[r²SCAN+rVV10] EtOH/Re(0001) (clean surface), coverage 0.95 per nm², intact: shortest bond from adsorbate O to surface Re = 2.30 Å, largest change in C-O bond length on adsorption = 0.028 Å, largest change in C-H bond length on adsorption = 0.011 Å